Computed values

| compound | system | functional | remark | ΔEB(Ge 2p) referenced to the mean EB inside the Ge without the defect [eV] |
|---|---|---|---|---|
| Al2O3 film on the Ge(001) substrate | Ge atom (bonded to 1 N at 1.92 Å and 3 Ge at 2.43 to 2.54 Å; bonded to the added N; 1.9 Å into the Ge from the interface) at a Ge dangling bond (backed by three Ge) with N in place of the Ge (charge 0; 1.1 Å into the Ge from the interface) in a stack | HSE06 ΔSCF | atoms' shifts narrowly missed their lab check; one small model of the interface | 0.23 |